Calculated properties

formula, system, theory, remark, result
a 6-layer stack of BN in Ab Ca Ab Bc Ab Bc stacking, "sites lettered from the bottom, anions in capitals", r²SCAN+rVV10, not checked against measurements, change in average atomic-site electrostatic potential from layer 1 to layer 2 (numbered from the bottom up) -90.5 mV; charge transfer (CT) in electrons from lower layer 1 to upper layer 2 3.00 ×10¹² cm⁻²; change in average atomic-site electrostatic potential from layer 2 to layer 3 (numbered from the bottom up) 123.3 mV; charge transfer (CT) in electrons from lower layer 2 to upper layer 3 -3.27 ×10¹² cm⁻²; change in average atomic-site electrostatic potential from layer 3 to layer 4 (numbered from the bottom up) 120.9 mV; charge transfer (CT) in electrons from lower layer 3 to upper layer 4 -3.26 ×10¹² cm⁻²
a 5-layer stack of H-MoTe2 in AbA BcB CaC BcB AbA stacking, "sites lettered from the bottom, anions in capitals", rev-vdW-DF2, not checked against measurements, change in average atomic-site electrostatic potential from layer 1 to layer 2 (numbered from the bottom up) -47.8 mV; change in average atomic-site electrostatic potential from layer 2 to layer 3 (numbered from the bottom up) -54.4 mV; change in average atomic-site electrostatic potential from layer 3 to layer 4 (numbered from the bottom up) 54.4 mV; change in average atomic-site electrostatic potential from layer 4 to layer 5 (numbered from the bottom up) 47.8 mV
4-layer GaSe with stacking sequence AbbA-BccB-CaaC-AccA, "stacking sequence read from the bottom up, capital letters denote anions", optB86b-vdW, not checked against measurements, change in average atomic-site electrostatic potential from layer 1 to layer 2 (numbered from the bottom up) -12.4 mV; change in average atomic-site electrostatic potential from layer 2 to layer 3 (numbered from the bottom up) -23.6 mV; change in average atomic-site electrostatic potential from layer 3 to layer 4 (numbered from the bottom up) -10.9 mV
5L MoSe₂ (AbA BcB AbA CaC AbA), "stacking sequence read from the bottom up, capital letters denote anions", r²SCAN+rVV10, not checked against measurements, change in average atomic-site electrostatic potential from layer 1 to layer 2 (numbered from the bottom up) -38.4 mV; charge transfer (CT) in electrons from lower layer 1 to upper layer 2 1.42 ×10¹² cm⁻²; change in average atomic-site electrostatic potential from layer 2 to layer 3 (numbered from the bottom up) 47.9 mV; charge transfer (CT) in electrons from lower layer 2 to upper layer 3 -1.52 ×10¹² cm⁻²; change in average atomic-site electrostatic potential from layer 3 to layer 4 (numbered from the bottom up) 47.9 mV; charge transfer (CT) in electrons from lower layer 3 to upper layer 4 -1.53 ×10¹² cm⁻²